DFT results

- SrI2 (Pbca), (010) surface, 15.2 Å film: hybrid DFT (HSE06) mean nearest-neighbour (NN) spacing 3.283 Å, slab thickness between the outermost nuclei 14.30 Å, shortest nearest-neighbor distance 3.205 Å
- GdFeC2(010) slab (Amm2), 13.5 Å thick layer: DFT (PBEsol) (remark: doubtful) mean nearest-neighbour (NN) spacing 1.807 Å, slab thickness between the outermost nuclei 12.45 Å, shortest nearest-neighbor distance 1.371 Å
- perovskite SmRhO3(100) slab, 11.4 Å thick layer: DFT (PBEsol) mean nearest-neighbour (NN) spacing 2.052 Å, slab thickness between the outermost nuclei 10.54 Å, shortest nearest-neighbor distance 1.936 Å
- Li2CaGe(110) slab (Fm-3m), 13.9 Å thick layer: DFT (r2SCAN) mean nearest-neighbour (NN) spacing 2.764 Å, slab thickness between the outermost nuclei 15.53 Å, shortest nearest-neighbor distance 2.520 Å
- cobalt(111) slab (Fm-3m), 8.0 Å thick layer: DFT (PBEsol) mean nearest-neighbour (NN) spacing 2.391 Å, slab thickness between the outermost nuclei 5.917 Å, shortest nearest-neighbor distance 2.391 Å
- RhAg2F8 (C2/m), (100) surface, 9.6 Å film: DFT (PBEsol) mean nearest-neighbour (NN) spacing 1.987 Å, slab thickness between the outermost nuclei 8.087 Å, shortest nearest-neighbor distance 1.833 Å
- AcSCl(110) slab (F-43m), 12.3 Å thick layer: hybrid DFT (HSE06) mean nearest-neighbour (NN) spacing 2.965 Å, slab thickness between the outermost nuclei 10.53 Å, shortest nearest-neighbor distance 2.861 Å
- C49 hafnium digermanide(110) slab, 3.7 Å thick layer: DFT (r2SCAN) mean nearest-neighbour (NN) spacing 2.591 Å, slab thickness between the outermost nuclei 1.919 Å, shortest nearest-neighbor distance 2.582 Å